HSE06 hybrid DFT gives a (001)-oriented surface of TiVO₄ (No. 12) (12.3 Å film) a surface formation energy of 0.67 J m⁻².
GAM predicts that a (101)-oriented surface of Au₂In (No. 140) (9.1 Å film) (remark: doubtful: it includes the strain energy of another functional's geometry) has a surface formation energy of 0.29 J m⁻².
BEEF-vdW predicts that a (110)-oriented surface of cubic Cs₂NaAlF₆ (12.1 Å film) (remark: doubtful: it includes the strain energy of another functional's geometry) has a surface formation energy of 0.41 J m⁻².
DFT (PBEsol) gives the (110) surface of Hg2SeTe (I-42d) (6.7 Å film) a surface formation energy of 0.22 J m⁻².
r2SCAN meta-GGA predicts that a (101̄0)-oriented surface of Pt₅Ni (No. 189) (16.3 Å film) (remark: doubtful) has a surface formation energy of 1.94 J m⁻².
MS-PBEl gives a (001)-oriented surface of Pb₄CdS₅ (No. 87) (8.8 Å film) (remark: doubtful: it includes the strain energy of another functional's geometry) a surface formation energy of 0.18 J m⁻².
DFT (PBEsol) gives a (001)-oriented surface of Sr₃Pt₄Ge₂ (No. 12) (8.5 Å film) a surface formation energy of 0.90 J m⁻².
SevenNet-0 (machine-learned potential) gives a (101̄0)-oriented surface of CrPdP (No. 189) (21.9 Å film) a surface formation energy of 0.95 J m⁻².
HSE06 hybrid DFT predicts that the (101) surface of K2MnCl4Br2 (I4/mmm) (17.0 Å film) has a surface formation energy of 0.05 J m⁻².
r²SCAN+rVV10 predicts that a (001)-oriented surface of TiTaO₄ (No. 13) (5.0 Å film) has a surface formation energy of 1.51 J m⁻².
r²SCAN+D3(BJ)-ATM predicts that a (112̄0)-oriented surface of MgTi₄InN₂ (No. 187) (6.1 Å film) (remark: doubtful: it includes the strain energy of another functional's geometry) has a surface formation energy of 2.15 J m⁻².
DFT-LDA gives a (110)-oriented surface of Nb₃Cr (No. 225) (11.2 Å film) (remark: doubtful: it includes the strain energy of another functional's geometry) a surface formation energy of 2.58 J m⁻².